{"formula": "wurtzite AlN", "case": "Sc replacing Al complexed with Be replacing Al, charge +1, spin 1, about C1 symmetry, nucleus: Al with 4 N at 1.87 to 1.90 Å, 1.89 Å from the atom with the most spin", "xc": "HSE", "remark": "the isotropic part lacks core polarization", "a_iso(²⁷Al) [MHz]": -13.9, "b(²⁷Al) = (A_∥ − A_iso)/2 [MHz]": 0.57}